With r²SCAN+rVV10, we obtain for hexagonal C(0001) on LaVO<sub>4</sub>(011) a shortest nearest-neighbor distance across the interface of 2.82 Å and a potential step due to the interface dipole of -0.265 eV.
Calculations on the LiCl(100)/La<sub>2</sub>O<sub>2</sub>S(01-11) heterojunction with r²SCAN+rVV10 with HSE06 band edges yield a valence band offset E<sub>v</sub>(LiCl) − E<sub>v</sub>(La<sub>2</sub>O<sub>2</sub>S) of -1.61 eV and a conduction band offset E<sub>c</sub>(LiCl) − E<sub>c</sub>(La<sub>2</sub>O<sub>2</sub>S) of 2.20 eV.
Calculations on TiC(100) on ZnSe(110) with r²SCAN+rVV10 (remark: this method failed a lab check: work of separation) yield an ideal work of separation of 0.466 J m⁻².
Calculations on the Sr<sub>3</sub>Sn<sub>2</sub>O<sub>7</sub>(100)/SrSnO<sub>3</sub>(010) heterojunction with r²SCAN+rVV10 with HSE06 band edges yield a valence band offset E<sub>v</sub>(Sr<sub>3</sub>Sn<sub>2</sub>O<sub>7</sub>) − E<sub>v</sub>(SrSnO<sub>3</sub>) of -0.0418 eV and a conduction band offset E<sub>c</sub>(Sr<sub>3</sub>Sn<sub>2</sub>O<sub>7</sub>) − E<sub>c</sub>(SrSnO<sub>3</sub>) of 0.515 eV.
Calculations on ZrSi<sub>2</sub>(010) on AgAlSe<sub>2</sub>(103) with r²SCAN+rVV10 (remark: this method failed a lab check: work of separation) yield an ideal work of separation of 1.73 J m⁻².
With r²SCAN+rVV10, we obtain for Pnma Sb2Se3(101) on P21/c ZnAs2(100) an ideal work of separation of 0.428 J m⁻², a shortest nearest-neighbor distance across the interface of 2.49 Å and a potential step due to the interface dipole of 0.255 eV.
Calculations on trigonal Si<sub>3</sub>N<sub>4</sub>(10-10) on Bi<sub>2</sub>In<sub>4</sub>S<sub>9</sub>(001) with r²SCAN+rVV10 yield an ideal work of separation of 1.63 J m⁻², a shortest nearest-neighbor distance across the interface of 2.04 Å and a potential step due to the interface dipole of 0.490 eV.
Calculations on a BiOCl/PtSeS van der Waals heterostructure with r²SCAN+rVV10 with HSE06 band edges (remark: this method failed a lab check: barrier for holes) yield a valence band offset E<sub>v</sub>(PtSeS) − E<sub>v</sub>(BiOCl) of 1.52 eV.
With r²SCAN+rVV10, we obtain for GaAs(110) on Al<sub>5</sub>C<sub>3</sub>N(0001) an ideal work of separation of 0.417 J m⁻², a shortest nearest-neighbor distance across the interface of 2.21 Å and a potential step due to the interface dipole of 0.601 eV.
Calculations on the SrAl<sub>4</sub>O<sub>7</sub>(001)/CdZnTe<sub>2</sub>(100) [zincblende (110)] heterojunction with r²SCAN+rVV10 with HSE06 band edges yield a valence band offset E<sub>v</sub>(SrAl<sub>4</sub>O<sub>7</sub>) − E<sub>v</sub>(CdZnTe<sub>2</sub>) of -2.36 eV and a conduction band offset E<sub>c</sub>(SrAl<sub>4</sub>O<sub>7</sub>) − E<sub>c</sub>(CdZnTe<sub>2</sub>) of 1.71 eV.
With r²SCAN, we obtain for LiCu<sub>4</sub>(110) (I4/m) a surface formation energy of 1.35 J m⁻².
Calculations on the 1L-BiOBr/Bi(01-12) interface with r²SCAN+rVV10 yield an unrelaxed work of separation W<sub>sep</sub> of 0.251 J m⁻², a vertical distance between the monolayer and the surface of 3.63 Å, a work function Φ of the contact of 4.28 eV and a vacuum level shift on adding the 2D layer of 0.269 eV.
With r²SCAN+rVV10 with HSE06 band edges, we obtain for the OsP<sub>2</sub>(101)/CsCl(110) heterojunction, coincidence cell 3 a valence band offset E<sub>v</sub>(OsP<sub>2</sub>) − E<sub>v</sub>(CsCl) of 2.59 eV and a conduction band offset E<sub>c</sub>(OsP<sub>2</sub>) − E<sub>c</sub>(CsCl) of -2.62 eV.
With r²SCAN+rVV10, we obtain for Y3ThN4 (Cmmm) a W<sub>ad</sub> on Cu(001) (r²SCAN+rVV10) of 2.02 J m⁻² and a wetting ratio with the copper (001) surface calculated using r2SCAN with the rVV10 van der Waals correction of 0.49.
With r²SCAN+rVV10 with HSE06 band edges, we obtain for a film of NiSb<sub>2</sub>(010) on trigonal GeO<sub>2</sub>(10-10) (remark: this method failed a lab check: a barrier's change between two metals on one substrate) an electron Schottky barrier of 1.73 eV and a hole Schottky barrier of 3.70 eV.
Calculations on the hexagonal MoS<sub>2</sub>(0001)/BiOBr(001) heterojunction with r²SCAN+rVV10 with HSE06 band edges yield a valence band offset E<sub>v</sub>(MoS<sub>2</sub>) − E<sub>v</sub>(BiOBr) of 1.94 eV and a conduction band offset E<sub>c</sub>(MoS<sub>2</sub>) − E<sub>c</sub>(BiOBr) of 0.595 eV.